Formula & Symmetry & System & Method & Remark & Surface energy per unit area [J/m2] \\
\hline
Hf8In4N5 (0001) surface & P-6m2 & - & r²SCAN & - & 0.94 \\
CsRb3Lu4O8 (10-11) surface & R-3m & - & r²SCAN & - & 0.98 \\
TiGeO4 (01-12) surface & P3_121 & - & r²SCAN & - & 0.75 \\
NbFeBeAl (111) surface & F-43m & no spin & r²SCAN & may be polar & 2.62 \\